DFT results

D03 Fe3Ga (#225), Mg_Ga, 1 in every 8 substituted by DFT (PBEsol) -> D(E) averaged from about 0.4 eV below to about 0.4 eV above EF 1.018 states/eV per atom, spin polarization near the Fermi level -25.64 %, cell spin magnetic moment 47.86 Bohr magnetons, max. atomic spin moment ms 2.393 Bohr magnetons
YbRh2Si2 (I4/mmm), Cu substituting for Rh, 1 in 10 by DFT (PBEsol) -> substitution energy E_sub 1.86 eV
orthorhombic CaY2Au2CuIn3 (110) (#38), d_slab = 5.4 Å by DFT-LDA (remark: doubtful: it includes the strain energy of another functional's geometry) -> specific surface energy 1.45 J m-2
triclinic KInP (#2) by r2SCAN meta-GGA (remark: doubtful) -> CBM effective mass 0.25 mₑ